Crystal; Symmetry; System; Theory; Remark; Result
Rb₂SbCl₆; -; (111)-oriented film, thickness ≈ 12 Å, Na substituted for the outermost Rb; WC; -; density of electronic states g(E) within roughly 0.2 eV on either side of the Fermi level 0.368 states/eV per atom
WMo2Ni2; C2/m; (100) surface, 7.9 Å film; PBE; -; density of electronic states g(E) within roughly 0.2 eV on either side of the Fermi level 0.963 states/eV per atom
AgSe; F4̄3m, No. 216; (110) slab, slab thickness = 6.3 Å; revPBE+D3(BJ); -; density of electronic states g(E) within roughly 0.2 eV on either side of the Fermi level 1.402 states/eV per atom
ordered Si₁.₅Ge₀.₅C; P3m1, No. 156; (112̄0) slab, slab thickness = 4.9 Å; PBEsol; -; density of electronic states g(E) within roughly 0.2 eV on either side of the Fermi level 0.304 states/eV per atom
TaVP2; Imm2; -; optB86b-vdW; doubtful; density of electronic states g(E) within roughly 0.2 eV on either side of the Fermi level 0.228 states/eV per atom
NbTiO₄; -; (100)-oriented film, film thickness ca. 10 Å, Miller indices {110} in the underlying tetragonal lattice, Se substitution at the outermost O positions; AM05; -; "density of electronic states g(E) within roughly 0.2 eV on either side of the Fermi level 0.521 states/eV per atom; degree of spin polarisation around EF 13.74 %; largest single-site spin moment (m_max) 0.502 μ_B"
ordered NiGe₀.₅Si₀.₅; P2₁, No. 4; (001) slab, slab thickness = 13.7 Å; LDA; -; density of electronic states g(E) within roughly 0.2 eV on either side of the Fermi level 0.422 states/eV per atom
ZnPtCa₂; Amm2, No. 38; (010) slab, slab thickness = 8.5 Å; PBEsol; -; density of electronic states g(E) within roughly 0.2 eV on either side of the Fermi level 0.533 states/eV per atom
ZrN; P6₃/mmc, No. 194; (101̄0) slab, slab thickness = 11.0 Å; r2SCAN; -; density of electronic states g(E) within roughly 0.2 eV on either side of the Fermi level 0.335 states/eV per atom
AuCd-type PtMo; -; (100) slab, slab thickness = 4.5 Å; PBEsol; -; density of electronic states g(E) within roughly 0.2 eV on either side of the Fermi level 1.284 states/eV per atom
MnFeSeTe; Pmm2; sheet, 1 layer; LDA; -; "density of electronic states g(E) within roughly 0.2 eV on either side of the Fermi level 0.766 states/eV per atom; degree of spin polarisation around EF 35.68 %; largest single-site spin moment (m_max) 1.987 μ_B"
TaTe2; P63/mmc; sheet, 1 layer; PBE; -; density of electronic states g(E) within roughly 0.2 eV on either side of the Fermi level 1.011 states/eV per atom
EuGe2-type BaSi₂; -; -; PBEsol; -; density of electronic states g(E) within roughly 0.2 eV on either side of the Fermi level 0.377 states/eV per atom
Si2CGe; R3m; (11-20) surface, 5.3 Å film; PBE; -; density of electronic states g(E) within roughly 0.2 eV on either side of the Fermi level 0.466 states/eV per atom
FeMnB₂; Pmc2₁, No. 26; -; PBEsol; -; "density of electronic states g(E) within roughly 0.2 eV on either side of the Fermi level 0.497 states/eV per atom; degree of spin polarisation around EF -59.80 %; largest single-site spin moment (m_max) 1.688 μ_B"
PdAs2; -; (001) film, about 9 Å thick, with Bi for the outermost As; PBEsol; -; density of electronic states g(E) within roughly 0.2 eV on either side of the Fermi level 0.510 states/eV per atom
AlMo₃; Immm, No. 71; (010) slab, slab thickness = 6.6 Å; revPBE; -; density of electronic states g(E) within roughly 0.2 eV on either side of the Fermi level 0.903 states/eV per atom
ZnGeAs₂; R3m, No. 160; -; PBEsol; -; "density of electronic states g(E) within roughly 0.2 eV on either side of the Fermi level 0.158 states/eV per atom; mean Fermi velocity ⟨vF⟩ 4.887 10⁵ m/s"
alpha-Co; -; (101̄0) slab, slab thickness = 6.5 Å; PBE; -; "density of electronic states g(E) within roughly 0.2 eV on either side of the Fermi level 1.000 states/eV per atom; degree of spin polarisation around EF -71.72 %; largest single-site spin moment (m_max) 1.805 μ_B"
Al₄CuPt; I422, No. 97; (100) slab, slab thickness = 12.2 Å; PBEsol; -; density of electronic states g(E) within roughly 0.2 eV on either side of the Fermi level 0.408 states/eV per atom
WMo4; Fmmm; (010) surface, 4.4 Å film; PBE; -; density of electronic states g(E) within roughly 0.2 eV on either side of the Fermi level 0.939 states/eV per atom
CrTiC₂; R3̄m, No. 166; -; optB86b-vdW; -; "density of electronic states g(E) within roughly 0.2 eV on either side of the Fermi level 0.497 states/eV per atom; mean Fermi velocity ⟨vF⟩ 2.821 10⁵ m/s"
FeCo; Cmmm, No. 65; (100) slab, slab thickness = 5.6 Å; LDA (VWN); -; "density of electronic states g(E) within roughly 0.2 eV on either side of the Fermi level 1.216 states/eV per atom; degree of spin polarisation around EF -56.72 %; largest single-site spin moment (m_max) 2.807 μ_B"
hcp Al; P6₃/mmc, No. 194; (112̄0) slab, slab thickness = 11.4 Å; PBEsol; -; density of electronic states g(E) within roughly 0.2 eV on either side of the Fermi level 0.451 states/eV per atom
Cu₃Ni; C2/m, No. 12; (010) slab, slab thickness = 5.0 Å; PBEsol; doubtful; density of electronic states g(E) within roughly 0.2 eV on either side of the Fermi level 0.560 states/eV per atom
YLa; P6₃/mmc, No. 194; (101̄0) slab, slab thickness = 9.6 Å; PBEsol; -; density of electronic states g(E) within roughly 0.2 eV on either side of the Fermi level 1.866 states/eV per atom
HfSn2; -; (0001) film, about 13 Å thick, with Pb for the outermost Sn; vdW-DF-C09; -; density of electronic states g(E) within roughly 0.2 eV on either side of the Fermi level 0.666 states/eV per atom
CuPt-type GaAs₀.₅Sb₀.₅; -; (112̄0) slab, slab thickness = 6.3 Å; LDA; doubtful; density of electronic states g(E) within roughly 0.2 eV on either side of the Fermi level 0.074 states/eV per atom
Ga2Cu; Fm-3m; (110) surface, 4.1 Å film; PBEsol; -; density of electronic states g(E) within roughly 0.2 eV on either side of the Fermi level 0.393 states/eV per atom
SnAuLi; -; (101̄0)-oriented film, approximately 8 Å thick; PBE; -; density of electronic states g(E) within roughly 0.2 eV on either side of the Fermi level 0.311 states/eV per atom
RhAsI; P3m1; sheet, 2 layers; LDA; -; density of electronic states g(E) within roughly 0.2 eV on either side of the Fermi level 0.608 states/eV per atom
TiVSi4; Amm2; (010) surface, 3.5 Å film; PBEsol; -; density of electronic states g(E) within roughly 0.2 eV on either side of the Fermi level 1.256 states/eV per atom